Simulation summary

monoclinic WSSe in Cm, #8, +0.8% isotropic strain within the (100) plane | LDA | hole effective mass (harmonic mean over directions): 0.701 m0
trigonal TaWAl₁₀ in P312, #149, uniaxial [11-20] strain of -1.2% | r2SCAN | length of lattice vector c: 8.919 Å | D_calc: 5.715 g/cc | mean distance to the closest neighbouring atom: 2.748 Å | d_min(Al–first shell): 2.735 Å | maximum distance from Al to its first-shell neighbors: 2.869 Å | average Poisson strain: 0.271 %